Task: estimate the HISS result for interstitial O near the a-SiO₂/a-InGaZnO₄ interface (amorphous SiO₂ layer, 1.8 Å away from interface 1, bonded to 2 silicon atom(s) when the charge is +2 and 2 when it is -2) (remark: one site in one model; includes a wider rearrangement of the stack; the defect moves or rebonds away from this site; not converged with the cell's size; an unsure charge correction; its depth differs with its charge; the same calculation in HSE06 missed its lab check).
Answer: transition level above valence band of amorphous InGaZnO4 (+2/0) 1.44 eV